First-principles data

Formula	Symmetry	System	Method	Remark	Result
Ni3CoHf6Si6	#8	(001)-plane biaxial strain: -1.5%	PBEsol	doubtful	energy relative to the unstrained cell 7.659 meV/atom
GaPtMn2	#47	+2% strain along the [010] axis, no transverse cell relaxation	PBEsol	-	density of states within about 0.4 eV of the Fermi level 0.785 states/eV per atom; largest spin moment on one atom 3.131 μB; energy relative to the unstrained cell 3.406 meV/atom; uniaxial stress, positive in tension 4.259 GPa